Simulation summary

Crystal; Space group; Functional; Remark; Formation energy [eV/atom]
Au3Co2NiO6; C2/m; r2SCAN+rVV10; not the ground state; -0.93